| crystal | case | theory | Hirshfeld charge on Sb [e] | lowest Hirshfeld charge on a single methyl ligand [e] | most positive net charge on a single CH3 ligand from Hirshfeld population analysis [e] | Hirshfeld charge on the NEtMe ligand [e] |
|---|---|---|---|---|---|---|
| gaseous SbMe2(NEtMe) | name: (ethylmethylamido)dimethylantimony | ωB97X-D3(BJ) | 0.33 | -0.10 | -0.09 | -0.15 |